Simulation summary

* β polymorph of Si3N4 with 6.0 NH2 and 6.0 NH per nm² on its (0001) facet, one impact of a neutral 25 eV Ar atom, incident along the normal, on a line that passes 1.55 Å from H 0.1 Å above the top and 0.40 Å from H 0.8 Å below the top, slab at 0 K, at the moment of the greatest force on the projectile: r2SCAN molecular dynamics (remark: one trajectory, not a mean) force on the projectile 20.0 eV/Å, distance from the projectile to the nearest N atom 1.75 Å, depth of the projectile (below the host's highest atom, negative above it) 0.10 Å, kinetic energy of the projectile 9.77 eV
* amorphous SiO2 with 1.4 free OH per nm², one impact of a neutral 50 eV Ar atom, incident at 30° from the normal, on a line that passes 1.65 Å from O 0.6 Å below the top and 1.90 Å from Si 1.2 Å below the top, slab at 0 K, at the moment of the greatest force on the projectile: r2SCAN molecular dynamics (remark: one trajectory, not a mean; a learned potential made the glass) force on the projectile 51.2 eV/Å, distance from the projectile to the nearest Si atom 1.48 Å, depth of the projectile (below the host's highest atom, negative above it) 3.93 Å, kinetic energy of the projectile 15.51 eV